[r²SCAN+rVV10] borosilicate glass with four B to 15 Si (modelled as Si30B8O72), reaction B-O + H2 → B-H + H-O of one molecule with one B-O bond, at one 1.37 Å bond picked as typical, with the attacked B bonded to 3 O, and the leaving O to 1 B and 1 Si at an angle of 118° to the bond (remark: this method missed its lab check on reaction energies; the glass is a bond-switching model; the attacked bond doesn't fully break): change in Gibbs free energy on reaction at 1 bar per gaseous species and 25 °C = 1.58 eV, change in Gibbs free energy on reaction at 1 bar per gaseous species and 400 °C = 2.07 eV, change in Gibbs free energy on reaction at 1 bar per gaseous species and 900 °C = 2.72 eV
[r²SCAN+rVV10] amorphous phase of As₂Se₃, reaction As-As + HCl → As-Cl + H-As of one molecule with one As-As bond, at one 2.53 Å bond picked for a low product, with the attacked As bonded to 2 Se and 1 As, and the leaving As to 1 Se and 2 As at angles of 85° and 95° to the bond (remark: this method missed its lab check on reaction energies; a learned potential made the glass): change in Gibbs free energy on reaction at 1 bar per gaseous species and 25 °C = 0.37 eV, change in Gibbs free energy on reaction at 1 bar per gaseous species and 400 °C = 0.92 eV, change in Gibbs free energy on reaction at 1 bar per gaseous species and 900 °C = 1.62 eV
[r²SCAN+rVV10] amorphous phase of GeSe, reaction Ge-Ge + HCl → Ge-Cl + H-Ge of one molecule with one Ge-Ge bond, scissile homonuclear Ge–Ge bond of 2.58 Å, picked for low TS energy, attacked Ge bound to 3 Se and 1 Ge, leaving Ge bound to 1 Se and 2 Ge at angles of 93° and 97° to the bond (remark: this method missed its lab check on reaction energies; a learned potential made the glass; the attacked bond doesn't fully break): change in Gibbs free energy on reaction at 1 bar per gaseous species and 25 °C = 0.74 eV, change in Gibbs free energy on reaction at 1 bar per gaseous species and 400 °C = 1.33 eV, change in Gibbs free energy on reaction at 1 bar per gaseous species and 900 °C = 2.08 eV
[r²SCAN+rVV10] amorphous ZnSnO3, reaction Sn-O + NH3 → Sn-NH2 + H-O of one molecule with one Sn-O bond, at one 2.03 Å bond picked as typical, with the attacked Sn bonded to 6 O, and the leaving O to 1 Zn and 2 Sn at angles of 106° and 128° to the bond (remark: this method missed its lab check on reaction energies; a learned potential made the glass; other bonds change too; the search is unsure in glasses with a metal; the energy may include a settling of the glass): change in Gibbs free energy on reaction at 1 bar per gaseous species and 25 °C = 2.66 eV, change in Gibbs free energy on reaction at 1 bar per gaseous species and 400 °C = 3.36 eV, change in Gibbs free energy on reaction at 1 bar per gaseous species and 900 °C = 4.25 eV